DFT results

| compound | space group | system | functional | result |
|---|---|---|---|---|
| Ni2Pd4CuZn | I4/mmm, no. 139 | double counting: following, kelvin: 600 | PBEsol+DMFT at 600 K | magnetic ions' share of the states at the poorer edge of the gap by DMFT, taken as 0 if there is no gap or a wide band sets it 0.0 % |
| MnCoIrGe | F-43m, no. 216 | double counting: fixed, kelvin: 600 | PBEsol+DMFT at 600 K with a fixed double counting | magnetic ions' share of the states at the poorer edge of the gap by DMFT, taken as 0 if there is no gap or a wide band sets it 0.0 % |
| K4NiP2 | R-3m, no. 166 | double counting: following, kelvin: 1200 | PBEsol+DMFT at 1200 K | magnetic ions' share of the states at the poorer edge of the gap by DMFT, taken as 0 if there is no gap or a wide band sets it 0.0 % |
| LiCr2O4 | P2_1/c, no. 14 | double counting: following, kelvin: 600 | PBEsol+DMFT at 600 K | magnetic ions' share of the states at the poorer edge of the gap by DMFT, taken as 0 if there is no gap or a wide band sets it 0.0 %; mean lasting moment of the Cr atoms by DMFT 2.4 μB |
| Mn2C | Pnnm, no. 58 | double counting: fixed, kelvin: 600 | PBEsol+DMFT at 600 K with a fixed double counting | magnetic ions' share of the states at the poorer edge of the gap by DMFT, taken as 0 if there is no gap or a wide band sets it 0.0 % |
| Y6Co6Ni16Al | Fm-3m, no. 225 | double counting: fixed, kelvin: 600 | PBEsol+DMFT at 600 K with a fixed double counting | magnetic ions' share of the states at the poorer edge of the gap by DMFT, taken as 0 if there is no gap or a wide band sets it 0.0 % |
| NH4VCl3 | Cmcm, no. 63 | double counting: following, kelvin: 600 | PBEsol+DMFT at 600 K | magnetic ions' share of the states at the poorer edge of the gap by DMFT, taken as 0 if there is no gap or a wide band sets it 85 % |
| Li2CrO3 | C2/m, no. 12 | u: 7.5, double counting: following, kelvin: 600 | PBEsol+DMFT at 600 K with U = 7.5 eV | magnetic ions' share of the states at the poorer edge of the gap by DMFT, taken as 0 if there is no gap or a wide band sets it 0.0 % |
| CsCo2AsTe | I4mm, no. 107 | double counting: fixed, kelvin: 600 | PBEsol+DMFT at 600 K with a fixed double counting | magnetic ions' share of the states at the poorer edge of the gap by DMFT, taken as 0 if there is no gap or a wide band sets it 0.0 % |
| Li2AgF6 | P4_2/mnm, no. 136 | double counting: following, kelvin: 600 | PBEsol+DMFT at 600 K | magnetic ions' share of the states at the poorer edge of the gap by DMFT, taken as 0 if there is no gap or a wide band sets it 0.0 % |
| Mn4Rh5As | P4/m, no. 83 | double counting: fixed, kelvin: 600 | PBEsol+DMFT at 600 K with a fixed double counting | magnetic ions' share of the states at the poorer edge of the gap by DMFT, taken as 0 if there is no gap or a wide band sets it 0.0 %; mean lasting moment of the Mn atoms by DMFT 3.9 μB |
| BaMn3O4 | I-42m, no. 121 | double counting: following, kelvin: 600 | PBEsol+DMFT at 600 K | magnetic ions' share of the states at the poorer edge of the gap by DMFT, taken as 0 if there is no gap or a wide band sets it 0.0 % |
| Cr2SiO4 (chromium(II) orthosilicate) | Fddd, no. 70 | double counting: following, kelvin: 600 | PBEsol+DMFT at 600 K | magnetic ions' share of the states at the poorer edge of the gap by DMFT, taken as 0 if there is no gap or a wide band sets it 82 % |
| Cr2CuH2 | I4/mmm | double counting: fixed, kelvin: 600 | PBEsol+DMFT at 600 K with a fixed double counting | magnetic ions' share of the states at the poorer edge of the gap by DMFT, taken as 0 if there is no gap or a wide band sets it 0.0 % |
| Li2Co3 | P4/nmm | double counting: fixed, kelvin: 600 | PBEsol+DMFT at 600 K with a fixed double counting | magnetic ions' share of the states at the poorer edge of the gap by DMFT, taken as 0 if there is no gap or a wide band sets it 0.0 % |
| ScZrCo2 | Fm-3m | double counting: fixed, kelvin: 600 | PBEsol+DMFT at 600 K with a fixed double counting | magnetic ions' share of the states at the poorer edge of the gap by DMFT, taken as 0 if there is no gap or a wide band sets it 0.0 % |